According to r2SCAN molecular dynamics, one impact of a neutral 4 eV Xe atom on pristine platinum (111) surface (angle to normal: 45°, impact parameters: 1.37 Å and 0.74 Å (two top-layer Pt atoms), slab temperature: 0 K, depth origin: topmost host atom, positive downward) (remark: one trajectory, not a mean) has a slab kinetic energy at 142.3 fs of 0.32 eV, a slab kinetic energy at 172.3 fs of 0.87 eV, a slab kinetic energy at 244.3 fs of 0.53 eV, a slab kinetic energy at 280.3 fs of 0.56 eV, a slab kinetic energy at 316.3 fs of 0.72 eV and a slab kinetic energy at 388.3 fs of 0.68 eV.

According to r2SCAN molecular dynamics, one impact of a neutral 5 eV Cl atom on Si(100)-2×1 fully covered by Cl-Si-Si-Cl dimers (incident along the normal, aimed at a point 0.1 Å from the highest Si atom, on a line that passes 0.75 Å from Cl 1.9 Å above the top and 0.10 Å from Si at the top, slab at 0 K, depths below the host's highest atom, negative above it) (remark: one trajectory, not a mean) has a slab kinetic energy at 1.3 fs of 0.00 eV, a slab kinetic energy at 13.1 fs of 0.00 eV, a slab kinetic energy at 24.9 fs of 0.01 eV, a slab kinetic energy at 37.4 fs of 0.19 eV, a slab kinetic energy at 44.2 fs of 0.90 eV and a slab kinetic energy at 60 fs of 3.43 eV.

According to r2SCAN molecular dynamics, one impact of a neutral 25 eV He atom on pristine tungsten (100) surface (perpendicular impact on a slab at 0 K, lateral offsets of 1.27 Å from an uppermost W and 1.01 Å from W lying 1.5 Å below the top, depth positive below the highest host atom) (remark: one trajectory, not a mean) has a slab kinetic energy at 12.4 fs of 0.18 eV, a slab kinetic energy at 13.7 fs of 0.74 eV, a slab kinetic energy at 19 fs of 3.08 eV, a slab kinetic energy at 23.5 fs of 3.39 eV, a slab kinetic energy at 27.6 fs of 3.18 eV and a slab kinetic energy at 31.7 fs of 2.90 eV.